{"compound": "intermediate in the aqueous oxidation of the Si-H bond of SiH(GeH3)(OH)-H (a cluster model of SiGe) by H2O2", "system": "3 further explicit waters, etchant at 1 mol/L, multistep oxidation; at this point: adduct", "method": "ωB97M-V/SMD//B3LYP-D4", "Si-H Wiberg bond order (bond to the leaving group)": 0.89, "IAO-derived charge of the silicon center [e]": 0.92, "leaving-hydrogen IAO charge [e]": -0.20}